First-principles data

Within DFT (r2SCAN), CaMg5Pt6 (010) [Cmmm] (12.7 Å film) is found to have a vacuum work function of 4.03 eV.
Within DFT-PBEsol, the (110) surface of Fe2CoNi [Pmmm] (6.1 Å film) is found to have a vacuum work function of 5.02 eV.
As2CoMo (10-10) [P63/mmc] (14.8 Å film) was studied in r2SCAN+rVV10, where its vacuum work function equals 4.94 eV.
Cu4PdPt5 (110) [P4/mmm] (7.7 Å film) was studied in hybrid DFT (HSE06), where its vacuum work function equals 5.17 eV.
Within DFT (r2SCAN), AuCoO2 (11-20) [R-3m] (10.0 Å film) is found to have a vacuum work function of 4.92 eV.
Within DFT-PBEsol, AlAu (100) [Pnma] (9.3 Å film) is found to have a vacuum work function of 4.32 eV.
IrTe6V2 (010) [C2/m] (5.9 Å film) was studied in hybrid DFT (HSE06) (remark: doubtful: this k-mesh is coarse for a metal), where its vacuum work function equals 4.99 eV.
Within DFT (r2SCAN), a (110)-cut slab of InPt2Sc (about 9 Å thick, with Mg for the outermost In) is found to have a vacuum work function of 4.03 eV.
Within DFT (r2SCAN), Te4Zr5 (001) [I4/m] (5.7 Å film) is found to have a vacuum work function of 3.65 eV.
Al2GaNi4Y (11-20) [R-3m] (4.0 Å film) was studied in DFT (LDA), where its vacuum work function equals 4.43 eV.
Within DFT (r2SCAN), CrW (001) [P4/nmm] (18.0 Å film) is found to have a vacuum work function of 4.29 eV.
Within r2SCAN+rVV10, the (001) surface of CrIr2 [Cmcm] (8.5 Å film) is found to have a vacuum work function of 5.33 eV.
Within HSE12s+SOC, La2Pd2Pt (001) [Immm] (8.0 Å film) is found to have a vacuum work function of 2.26 eV.
Within N12, AlCo3Ti2 (100) [Cmmm] (8.2 Å film) is found to have a vacuum work function of 4.24 eV.
Al2La3Sn2 (010) [Immm] (9.1 Å film) was studied in hybrid DFT (HSE06), where its vacuum work function equals 3.47 eV.
Within DFT-PBEsol, the (110) surface of Ag6ZnSn2 [Immm] (8.5 Å film) is found to have a vacuum work function of 4.33 eV.
Within hybrid DFT (HSE06), Si6TaTi2 (001) [C222] (13.1 Å film) is found to have a vacuum work function of 3.85 eV.
Within N12, FeP4Ru (110) [P2/m] (12.2 Å film) is found to have a vacuum work function of 4.71 eV.
AuCZr2 (001) [Cmcm] (9.3 Å film) was studied in hybrid DFT (HSE06), where its vacuum work function equals 3.76 eV.
In5Pt (100) [I4/mcm] (10.5 Å film) was studied in DFT-PBEsol, where its vacuum work function equals 4.09 eV.
C3Hf2Nb (10-10) [P-3m1] (5.6 Å film) was studied in vdW-DF3-opt2, where its vacuum work function equals 3.88 eV.
GePt2Si2 (010) [P21/m] (5.4 Å film) was studied in TM, where its vacuum work function equals 4.63 eV.
BaGa2In2 (100) [I4/mmm] (9.5 Å film) was studied in MS-B86bl, where its vacuum work function equals 3.53 eV.
The (11-20) surface of ScCu4P2 [R-3m] (9.8 Å film) was studied in DFT-PBEsol, where its vacuum work function equals 4.53 eV.